Computed values

r²SCAN gives N in an interstitial position (N(i)) in bixbyite indium sesquioxide (total spin moment of 2 μB in the +1 charge state and 1 μB in the 0 charge state) (remark: from an extrapolated curve; such barriers missed their lab check, and real ones can be far lower) a classical electron capture barrier at charge +1 from the configuration coordinate diagram of 0.20 eV and a non-radiative electron-capture barrier by Marcus theory, starting from charge state +1 of 0.19 eV.
HSE gives a complex of a Ga vacancy and H in an interstitial position (V(Ga)–H(i)) in β-gallia (gallium site having 4 oxygen neighbours, mean distance 1.84 Å, excess of spin-up over spin-down worth 2 μB at charge 0 and 1 μB at charge -1, charge 0 relaxed to a metastable form) (remark: one charge is never the lowest (negative U); the spin is unsure; the carrier changes its orbital on the way; from an extrapolated curve; such barriers missed their lab check, and real ones can be far lower) a classical electron capture barrier at charge 0 from the configuration coordinate diagram of 0.40 eV.
r²SCAN predicts that a vacancy of O next to a vacancy of Zr in HfZrO4 (Pc) (on the O site with 1 Hf + 2 Zr neighbours at a mean 2.11 Å, net spin 1 μB at charge +1 and 0 μB at charge 0, in a metastable form at charge +1) (remark: such barriers missed their lab check, and real ones can be far lower) has a classical electron capture barrier at charge +1 from the configuration coordinate diagram of 1.57 eV.